formula	system	functional	remark	Hf 4f7/2 binding energy shift relative to the substrate peak [eV]	Hf 4f7/2 XPS shift due to initial-state effects, measured from the substrate's own peak [eV]	core-hole screening contribution to the Hf 4f7/2 BE shift relative to the substrate signal [eV]
amorphous HfO2 with 6.7 OH per nm²	surface Hf atom (bonded to 6 O, and to N of the adsorbate; 1.4 Å below the adsorbate-free surface's top heavy atom) beside intact adsorbed Sn(NMe2)4, coverage 0.84 per nm²	r2SCAN ΔSCF on r2SCAN+rVV10 geometries	its lab check passed, but had no case like this; one small patch, and a learned potential made the glass; at best metastable, as a reacted form is lower; a bond of the surface opens; less sure for a transition metal in a compound	0.56	0.44	0.12